B1 PbSe(110) (thickness t = 10.7 Å) was studied in r2SCAN, where its electron affinity equals 4.3 eV. Measurements on PbSe (Fm-3m) find an electron affinity of 4.2 eV.
Within PBEsol, AgAl(0001) in R3̄m (thickness t = 9.0 Å) (remark: doubtful: it includes the strain energy of another functional's geometry) is found to have a surface energy of 1.1 J/m2.
Within PET-MAD-S 1.6 (machine-learned potential), cadmium at the aluminum position (next to 4 P) in In₂Al₂P₃As in Pmm2 (on 1 of 8 sublattice sites) is found to have a substitution energy of 1.2 eV.
Se substituting for I (site 1 of 3) in CsGeBrI2 in Pmm2 (25% Se) was studied in r2SCAN (remark: doubtful), where its net spin moment of the cell equals 0.200 μB and its largest spin moment on one atom equals 0.060 μB.
TiVSi₄(010) in Amm2 (thickness t = 5.2 Å) was studied in PBEsol, where its work function equals 4.6 eV.
The (11-20) surface of In2PSb in P3m1 (4.4 Å film) was studied in r2SCAN (remark: doubtful: it includes the strain energy of another functional's geometry), where its surface energy equals 0.4 J/m2.
Within PET-OMAD-S (machine-learned potential), the (010) surface of In2GaP2As in Imm2 (4.2 Å film) is found to have a surface energy of 0.6 J/m2.
Ti(0001) in P6/mmm (thickness t = 15.8 Å) was studied in PBE, where its work function equals 3.7 eV. In the lab, Ti (hcp, P63/mmc) shows a work function of 4.45 eV ((0001) face).
Within r2SCAN, the (001) surface of SnSi3 in Cmcm (8.0 Å film, hydrogen-capped) is found to have an ionization energy of 4.8 eV.
Within PBE, In₃Ga₂P₄As(112̄0) in R3m (thickness t = 4.1 Å) is found to have a mean distance to the nearest neighbour of 2.413 Å, a distance between the film's outermost nuclei of 2.651 Å and a shortest distance between two atoms of 2.312 Å.
Within SevenNet-0+D3(BJ) (machine-learned potential), BaSrCa₂Ti₄O₁₂ in I4/mmm is found to have a formation energy of -3.2 eV/atom.
A sheet of BiSb3Se2Te4 in Cm (1 layer) was studied in PBE0@PBE, where its ionization energy equals 5.5 eV.
Within AM05, barium at the strontium position in cubic SrTiO₃ in Pm3̄m (on 1 of 8 sublattice sites) (remark: doubtful: it includes the strain energy of another functional's geometry) is found to have a substitution energy of 0.3 eV.
L11 NiCu was studied in RPBE (remark: doubtful: it includes the strain energy of another functional's geometry), where its formation energy equals 0.1 eV/atom.
Na₁₂Au₂CuAgO₈ in Amm2 was studied in r2SCAN, where its volume equals 18 Å³/atom.
A sheet of rhombohedral graphite (C) in R-3m (2 layers) was studied in rev-vdW-DF2, where its cleavage energy equals 0.4 J/m2.
Within PW91, the (010) surface of CSi7 in Cm (3.6 Å film) is found to have a theoretical smallest direct gap of 0.859 eV.
Within r2SCAN, Y₂ScAl₂InN₆ in C2/m is found to have a formation energy of -1.3 eV/atom.
HfVO₄(110) in I4₁md (thickness t = 7.1 Å) was studied in r2SCAN, where its net magnetic moment equals 0.2 μB/atom.
Within r2SCAN, MgZnGe₂O₆ in R3 (remark: doubtful: it includes the strain energy of another functional's geometry) is found to have a formation energy of -2.1 eV/atom.
Within PBE+D3(BJ), phosphorus at the sulfur position (site 2 of 7) in W₄S₇Te in P3m1 (on 1 of 21 sublattice sites) is found to have a lattice constant a of 3.201 Å, a lattice constant c of 24.34 Å, a mean distance from the doped site to its 3 nearest neighbours of 2.429 Å and a change in volume per atom of -0.867 %.
Within PET-OMat-S (machine-learned potential), AlAs is found to have a formation energy of -0.5 eV/atom. In experiments on AlAs (F-43m), the formation enthalpy is -116.3 kJ/mol (cubic, 298 K).
Within rev-vdW-DF2, hcp Tc(101̄0) in P6₃/mmc (thickness t = 9.4 Å) is found to have a density of states within about 0.2 eV of the Fermi level of 1.026 states/eV per atom.
Within revPBE, the (100) surface of TiNbGe2Si2 in C2 (6.4 Å film) is found to have a theoretical band gap of 0.0 eV.